Simulation summary

At the LDA on rescaled PBEsol geometries level, the [01-1] step (for a miscut toward (111)) on the (211) surface of tungsten [Im-3m] (no reconstruction, monolayer-high) (remark: not checked against measurements; not converged with the slab's thickness or the k-mesh; not resolved from the numerical error) shows a step-step repulsion coefficient A (in an energy per length of A/w² for terraces of width w) of -458 meV Å.